- NbWCr2N2 (P4mm): PET-OMat-S (machine-learned potential) (remark: without LO-TO splitting) highest Γ-point phonon frequency 587 cm^-1
- Ge3Si3N8 (P-6), +2% uniaxial strain parallel to [0001]: LAK calculated Eg 3.62 eV
- ZrCo6Ge6 (P6/mmm), strained +2.25% in shear between [0001] and [1-100]: PBEsol electronic DOS in a window of about ±0.4 eV centered on the Fermi energy 0.781 states/eV per atom
- W2SeTe3 (P3m1): HSE06@PBE calculated Eg 1.03 eV
- MnTi2S2Se2 (C2/m): r2SCAN+rVV10 magnetization M 0.47 μB/atom
- CaBi2O4 (Fd-3m): PBE mass density 6.905 g/cc, ⟨dNN⟩ 2.338 Å, unit-cell edge length a 10.01 Å, closest interatomic contact involving bismuth 2.429 Å
- thortveitite-type magnesium diarsenate, +2% isotropic strain within the (001) plane: GW (G0W0 from PBE) calculated minimum vertical band gap 5.498 eV
- K2Ag2SiGeO6 (C2): MACE-MPA-0+D3(BJ) (machine-learned potential) heat of formation -1.70 eV per atom
- HfNiGe2 (Pmn2_1): SevenNet-0 (machine-learned potential) min. optical phonon freq. at Γ (imag. as negative) 11.76 cm^-1
- cesium titanium(IV) chloride (Fm-3m), external pressure of 1.5 GPa: PBEsol min. optical phonon freq. at Γ (imag. as negative) 59.55 cm^-1
- Sc4AlGaN6 (C2/m), +0.8% isotropic strain within the (001) plane: PET-OMat-S (machine-learned potential) strain energy 1.983 meV/atom, half-trace of the in-plane stress tensor (compression negative) 3.639 GPa
- PtCd4 (P4/nbm): PW91 calculated Eg 0.00 eV